First-principles data

Crystal & Symmetry & Functional & Result \\
\hline
CeHf3N4 & R-3m & DFT (r2SCAN) & nearest neighbours (Hf–N) 2.19 Å; nearest neighbours (Ce–N) 2.55 Å \\
monoclinic Sr6NiRu2O12 & C2/m & r²SCAN+U shifted to the HSE06 gap & refractive index at 589 nm (perpendicular to the ab plane) 2.39; refractive index at 589 nm (along a) 2.69; refractive index at 589 nm (along b) 2.71 \\
tetragonal Zr4CoP & P4/mcc & DFT (r2SCAN) & volume 18.6 Å³/atom \\
rhombohedral PtSi64 & R-3m & DFT (r2SCAN) & energy above hull 38 meV/atom; cohesive energy 4.67 eV/atom; density 2.54 g/cm³; formation energy with spin-orbit coupling 0.018 eV/atom; cohesive energy with spin-orbit coupling 4.64 eV/atom \\
BaCoRhP2 & I-4m2 & DFT (r2SCAN) & largest spin moment within a sphere 1.14 μB \\
LaPt2GaAl & P4/nmm & DFT (r2SCAN) & states at Fermi level with spin-orbit coupling 0.59 per eV per atom \\
Sc4NiRh2Zn & R-3m & DFT (r2SCAN) & interband ε2 (0.5 eV) 109; interband ε2 (0.75 eV) 41; interband ε2 (1 eV) 20; interband ε2 (1.25 eV) 12; interband ε2 (1.5 eV) 9.0; interband ε2 (2 eV) 7.3 \\
ScMg5Pt6 & Cmmm & DFT (r2SCAN) & nearest neighbours (Mg–Pt) 2.72 Å; nearest neighbours (Sc–Pt) 2.75 Å \\
monoclinic Tl3NpSn2Te6 & C2/m & r²SCAN+rVV10 & mean Bader charge (Tl) 0.45 e; mean Bader charge (Np) 1.64 e; mean Bader charge (Sn) 0.76 e; mean Bader charge (Te) -0.75 e \\
monoclinic Ir3PdSi4 & Pm & DFT (r2SCAN) & nearest neighbours (Ir–Si) 2.39 Å; nearest neighbours (Pd–Si) 2.43 Å \\
cubic Fr2KAuF6 & Fm-3m & hybrid DFT (HSE06) & theoretical least direct gap 3.08 eV; theoretical band gap with spin-orbit coupling 2.98 eV \\
rhombohedral BaCaRu2O8 & R-3 & DFT (r2SCAN) & bulk over shear modulus 2.42; longitudinal sound speed 4.04 km/s; transverse sound speed 2.09 km/s; mean sound speed 2.33 km/s; Debye temperature 279 K; minimum lattice thermal conductivity 0.74 W/(m K) \\
tetragonal Cs2AuBr5 & I4mm & r²SCAN+SOC & valence spin splitting 8 meV; valence spin splitting coefficient α 0.09 eV Å; conduction spin splitting 13 meV \\
orthorhombic Y6Rh5Au & Cmmm & DFT (r2SCAN) & nearest neighbours (Y–Rh) 2.94 Å; nearest neighbours (Y–Au) 3.01 Å \\
rhombohedral CaAg4P2 & R-3m & DFT (r2SCAN) & sunlight absorbed by an opaque piece 57 %; daylight through a 10 nm film 23 %; width of hyperbolic range 0.00 eV; mean interband ε2 from 800 to 2500 nm 4.9 \\
trigonal BaCaPt2Sn2 & P-3m1 & DFT (r2SCAN) & mean Bader basin volume (Ba) 28.9 Å³; mean Bader basin volume (Ca) 12.4 Å³; mean Bader basin volume (Pt) 30.8 Å³; mean Bader basin volume (Sn) 26.0 Å³ \\